compound, symmetry, case, theory, remark, result
CdSnSSe, Pmmn, -, HSE06 hybrid DFT, doubtful: it includes the strain energy of another functional's geometry, ΔEf -0.5 eV/atom
Na2Zn2GeSn, P-6m2, -, SevenNet-l3i5 (machine-learned potential), -, atomic volume 22 Å3/atom
CBr2Se4, Pna21, at 1.5 GPa, MACE-MPA-0+D3(BJ) (machine-learned potential), doubtful: it relaxed to a cell whose proportions differ from the given one's by over 8%; without LO-TO splitting, highest optical phonon frequency at Γ 753 cm⁻¹
SnCd5S5Se, P3m1, -, DFT (PBEsol), -, "ρ_calc 6.126 g/cm3; average distance from each atom to its closest neighbor 2.722 Å; a-axis lattice constant 3.887 Å; lattice parameter c 19.06 Å; ⟨dNN⟩ (Cd site, 6-fold coordination) 2.730 Å"
V5Se4, I4/m, +0.75% biaxial strain in the (001) plane, DFT (PBEsol), -, calculated band gap 0.0 eV
Ag2HgSiS4, Pmn21, -, DFT (PBEsol), -, effective mass of electrons 0.15 mₑ
hexagonal SnNi3, -, "uniaxially strained by +2% along [0001], zero transverse strain", DFT (PBEsol), -, average DOS within approximately ±0.2 eV of the Fermi level 0.626 states/eV per atom; energy relative to the unstrained structure 4.800 meV per atom; σ_uniaxial (tensile > 0) 6.170 GPa
Mo2W2SSe7, P3m1, "(0001)-plane biaxial strain: +1.5%, cell clamped out of plane", r2SCAN+rVV10, -, average distance from each atom to its closest neighbor 2.524 Å; d_min(S–first shell) 2.438 Å; maximum first-shell S–neighbour separation r_max 2.438 Å
Li2ThBi2, P-3m1, at 3 GPa, DFT (PBEsol), -, effective mass of electrons 0.28 mₑ
LaAgIn5, P4/mmm, -, PET-MAD-S 1.6 (machine-learned potential), without LO-TO splitting, highest optical phonon frequency at Γ 146 cm⁻¹
Ga7N2P2As3, Cm, -, RS-DDH, -, calculated direct band gap 0.869 eV
Ba4Zn6TlSiSn8, I-42m, -, SOGGA, -, calculated band gap 0.0 eV
ZnCu2GeS2Te2, C2, "(001)-plane biaxial strain: +2.4%, cell clamped out of plane", HSE06 hybrid DFT, -, average distance from each atom to its closest neighbor 2.414 Å; d_min(Cu–first shell) 2.373 Å; maximum first-shell Cu–neighbour separation r_max 2.377 Å
TiTaCo intermetallic, Fmmm, (010) plane strained biaxially by +4.5%, AM05, -, calculated band gap 0.0 eV
Se3S, C2, C2 atomic arrangement with 0% mixed pairs, RPA@r2SCAN, -, ΔEf 0.0 eV/atom
Eu2O2S, P-3m1, -, MACE-MPA-0 (machine-learned potential), -, ΔEf -2.6 eV/atom